DFT results

1. Ge(OH)3-OGe(OH)3 cluster model of GeO2 at the first transition state of germanium–oxygen bond scission by HF2⁻ in water, 4 further explicit waters, etchant at 1 mol/L, associative path; at this point: Ge-F forms: ωB97M-V/SMD//B3LYP-D4 WBI of the Ge–O bond to the leaving group 0.71, charge of the central Ge in Knizia's intrinsic atomic orbital scheme 1.76 e, IAO atomic charge on the departing O atom -0.93 e, Ge-F Wiberg bond order (forming bond) 0.13